Computed values

an isolated slab with 5 metal-atom layers built from bulk P21/c Hf0.5Zr0.5O2 in the (-111) orientation (alternating Hf and Zr planes, 2 H2O adsorbed per 44 Å² cell on each surface) was studied in r²SCAN+rVV10 (remark: not checked against measurements; rough), where its energy of an S = 1 state with respect to the S = 0 state equals 4.6 eV. a freestanding HfO2 membrane with (100) faces and 8 cation layers, derived from the tetragonal P42/nmc polymorph (Miller indices based on a 3.6 × 3.6 × 5.2 Å unit cell, each surface carrying 1 extra O in peroxide form per 37 Å² cell) was studied in r²SCAN+rVV10 (remark: not checked against measurements; only metastable; rough), where its energy of an S = 1 state with respect to the S = 0 state equals 3.7 eV.